Compound	Space group	Theory	Mean free path of electrons at 300 K in r2SCAN [nm]
Zr4PtSi4	C2/m	phonons alone in r2SCAN, at 300 K	5.1